First-principles data

InTeS [Cmcm], at 1.5 GPa by DFT (r2SCAN) (remark: without LO-TO splitting) => highest Γ-point phonon frequency 253 1/cm